Computed values

At the LDA level, Ni<sub>6</sub>PGa<sub>2</sub> in P-62m shows a heat of formation of -0.46 eV/atom. According to r²SCAN+D3(BJ), a neutral indium self-interstitial (In<sub>i</sub>) in InAs in P3m1 (As-rich limit, 36-atom supercell) (remark: doubtful: it includes the strain energy of another functional's geometry) has a ΔE<sub>f</sub> of 2.86 eV. According to optB88-vdW, a free-standing 2D crystal of Sn<sub>2</sub>SSe<sub>3</sub> in Pc (1L nanosheet) (remark: doubtful) has an electron affinity χ of 5.31 eV. In the lab, Mo3Ir (Pm-3n) shows a = 4.968 Å (A15). According to PBEsol, Mo3Ir in Pm-3n has a unit-cell edge length a of 4.942 Å.